First-principles data

## Fe₃PdAs₄ (Pm)
r2SCAN meta-GGA results
calculated band gap: 0.00 eV

## C₁₆H₁₁AgN₄O₃ (P1̄)
HSE06 hybrid DFT results
calculated band gap: 2.41 eV

## SrCaMgAsP (Cmc2₁)
HSE06 hybrid DFT results
calculated band gap: 1.77 eV

## Th₂RuBr₂ (R3̄m)
HSE06 hybrid DFT results
calculated band gap: 0.00 eV